First-principles data

Crystal	Case	Theory	Mean Hf–O_carboxyl distance [Å]	Average Hf–OH bond length [Å]	Mean Hf–O(aqua) distance [Å]	Number of solute–H···OH₂ hydrogen bonds to the outer waters	Number of H-bonds accepted by the solute from the outer waters
[Hf(C₄H₄O₄)(OH)₂(H₂O)₂] dissolved in water	octahedral, singlet, ligand bound by 2 carboxyl O; ligand, in any protonation state: succinate	B3LYP-D4/C-PCM with 12 explicit outer waters	2.111	2.006	2.226	6	5